Task: estimate the DFT (r2SCAN) result for La5Ir6In11 in Cmmm.
Answer: states at the Fermi level per eV per atom of its element (La 5d) 0.43, states at the Fermi level per eV per atom of its element (La 4f) 0.068, states at the Fermi level per eV per atom of its element (Ir 5d) 0.48, states at the Fermi level per eV per atom of its element (In 5s) 0.037 and states at the Fermi level per eV per atom of its element (In 5p) 0.27

Q: What does DFT (r2SCAN) give for LaCrFeP2 in I-4m2, No. 119?
A: The states at the Fermi level per eV per atom of its element (La 5d) is 0.23, the states at the Fermi level per eV per atom of its element (La 4f) is 0.063, the states at the Fermi level per eV per atom of its element (Cr 3d) is 0.42, the states at the Fermi level per eV per atom of its element (Fe 3d) is 0.34 and the states at the Fermi level per eV per atom of its element (P 3p) is 0.11.

Q: What does DFT (r2SCAN) give for ScCo4B in P6/mmm, No. 191?
A: The states at the Fermi level per eV per atom of its element (Sc 3d) is 0.52, the states at the Fermi level per eV per atom of its element (Co 3d) is 1.12 and the states at the Fermi level per eV per atom of its element (B 2p) is 0.20.

Q: What does DFT (r2SCAN) give for Zr2Zn16In in R3m?
A: The states at the Fermi level per eV per atom of its element (Zr 4d) is 1.03, the states at the Fermi level per eV per atom of its element (Zn 3d) is 0.006, the states at the Fermi level per eV per atom of its element (In 5s) is 0.025 and the states at the Fermi level per eV per atom of its element (In 5p) is 0.18.

Task: estimate the DFT (r2SCAN) result for PrCuSi in P6_3/mmc, No. 194.
Answer: states at the Fermi level per eV per atom of its element (Pr 5d) 0.84, states at the Fermi level per eV per atom of its element (Cu 3d) 0.083 and states at the Fermi level per eV per atom of its element (Si 3p) 0.22

Q: What does DFT (r2SCAN) give for La8Co3Zn2 in P2/m, No. 10?
A: The states at the Fermi level per eV per atom of its element (La 5d) is 0.70, the states at the Fermi level per eV per atom of its element (La 4f) is 0.072, the states at the Fermi level per eV per atom of its element (Co 3d) is 0.29 and the states at the Fermi level per eV per atom of its element (Zn 3d) is 0.009.

Task: estimate the DFT (r2SCAN) result for ScWC2 in R-3m, No. 166.
Answer: states at the Fermi level per eV per atom of its element (Sc 3d) 0.23, states at the Fermi level per eV per atom of its element (W 5d) 0.86 and states at the Fermi level per eV per atom of its element (C 2p) 0.22

Task: estimate the DFT (r2SCAN) result for LaAu4Al8Ge in I4/mmm, No. 139.
Answer: states at the Fermi level per eV per atom of its element (La 5d) 0.51, states at the Fermi level per eV per atom of its element (La 4f) 0.10, states at the Fermi level per eV per atom of its element (Au 5d) 0.040, states at the Fermi level per eV per atom of its element (Al 3p) 0.22, states at the Fermi level per eV per atom of its element (Ge 4s) 0.016 and states at the Fermi level per eV per atom of its element (Ge 4p) 0.19